amorphous InGaZnO4 cooled from the melt at 3 K/ps, O atom (bonded to 3 In; 3.00 Å from the defect) at interstitial H (charge +1; as a hydroxyl; nearest metals Zn at 2.4 Å, Zn at 2.5 Å, In at 2.6 Å, Ga at 2.9 Å and In at 3.0 Å); DFT (r2SCAN) (remark: not checked against measurements; a learned potential made the glass; includes a lasting rearrangement of the glass; without the cell's charged background, about 0.2 eV higher per unit of positive charge; with the core hole its sign may differ); initial-state O 1s binding-energy shift (relative to its element's mean in the defect-free film): -0.52 eV; initial-state O 1s binding-energy shift (relative to the same atom without the defect): 0.04 eV